First-principles data

## a shorted capacitor of polar (Pca21) ZrO2 (001) between Mo(110) electrodes, 8 cation planes thick, bcc Mo strained to fit the film, abrupt single-domain model, polarization counted from cubic fluorite, with 1/2 O removed and 1/2 F added for each outermost cation at its top interface, at the bottom electrode
PBEsol on r2SCAN+rVV10 geometries results
remark: the same calculation in r2SCAN+rVV10 missed its lab check; includes any change in the interface's bonding
change in the interfacial barrier EC − EF on ferroelectric switching (P away from minus toward the electrode): 0.02 eV